Calculated properties

[DFT-r2SCAN] rhombohedral AuSc₆O₁₂ (R3̄, No. 148): principal EFG component Vzz at the Sc site = -3.28 ×10²¹ V/m², Sc-site field-gradient asymmetry parameter = 0.42, size of the Sc NMR quadrupolar coupling CQ = 17.4 MHz, highest nuclear quadrupole resonance frequency of scandium = 3.67 MHz